Calculated properties

According to DFT-r2SCAN, K3AlV2O8 in P-3m1 has a magnetization M of 0.00 Bohr magnetons per atom.

At the DFT-r2SCAN level, K₂C₃O₇ in P2₁, #4 shows a magnetization M of 0.00 Bohr magnetons per atom.

At the r²SCAN+U level, NiMnO₂ in R-3m, #166 shows a magnetization M of 0.00 Bohr magnetons per atom.

At the r²SCAN+rVV10 level, potassium zirconate in C2/m, #12 shows a magnetization M of 0.00 Bohr magnetons per atom.

At the DFT-r2SCAN level, Ba₂Mn₃ZnP₄ in C222, #21 shows a magnetization M of 0.50 Bohr magnetons per atom.

According to r²SCAN+rVV10, RbNbBr₆ in R-3, #148 has a magnetization M of 0.00 Bohr magnetons per atom.

According to DFT-r2SCAN, Mg₂HfTiO₆ in R3, #146 has a magnetization M of 0.00 Bohr magnetons per atom.

According to r²SCAN+U, CrGeO₃(OH) in Pm, #6 has a magnetization M of 0.00 Bohr magnetons per atom.

According to DFT-r2SCAN, Ni₄Ga₃Al in R3, #146 has a magnetization M of 0.00 Bohr magnetons per atom.

According to DFT-r2SCAN, Rh₃H₈ in Pm-3m, #221 has a magnetization M of 0.00 Bohr magnetons per atom.

According to DFT-PBE, Eu₂PF₂ in P-3m1, #164 has a magnetization M of 2.60 Bohr magnetons per atom.

According to r²SCAN+rVV10, Cs₂AgNbS₄ in I-4, #82 has a magnetization M of 0.00 Bohr magnetons per atom.

Experimentally, LaFeO3 (orthorhombic perovskite, Pnma) has a saturation moment per atom of 0.0088 μB (single crystal, in a saturating field, weak ferromagnetic moment of canted antiferromagnet). According to r²SCAN+U+rVV10, rhombohedral lanthanum ferrite has a magnetization M of 0.00 Bohr magnetons per atom.

At the DFT-r2SCAN level, AlTiO3 in R32 (remark: the magnetic order is undecided) shows a magnetization M of 0.00 Bohr magnetons per atom.

According to r²SCANh, La₂ZnN₂I₂ in I-4m2, #119 has a magnetization M of 0.00 Bohr magnetons per atom.

According to HSEsol, KZnSb in P6₃/mmc, #194 has a magnetization M of 0.00 Bohr magnetons per atom.

At the DFT-HSE06 level, TlScS2 in P-3m1 shows a magnetization M of 0.00 Bohr magnetons per atom.

According to HSE06+D3, Na₂TiSe₃ in C2/m, #12 has a magnetization M of 0.00 Bohr magnetons per atom.

At the DFT-r2SCAN level, Rb₂NaIrO₅ in Fmm2, #42 shows a magnetization M of 0.00 Bohr magnetons per atom.

According to DFT-r2SCAN, RhIrPt in P4mm, #99 has a magnetization M of 0.00 Bohr magnetons per atom.

According to DFT-r2SCAN, Ca₂ErRh₂ in Immm, #71 (remark: 4f moments left out) has a magnetization M of 0.00 Bohr magnetons per atom.

At the DFT-r2SCAN level, Li₃BeH₅ in Fm-3m, #225 shows a magnetization M of 0.00 Bohr magnetons per atom.

At the DFT-PBE level, BaMgTiS4 in I-4 shows a magnetization M of 0.00 Bohr magnetons per atom.

Experiment gives Ni (Fm-3m) a saturation moment per atom of 0.6 μB (fcc). At the DFT-PBE level, nickel shows a magnetization M of 0.64 Bohr magnetons per atom.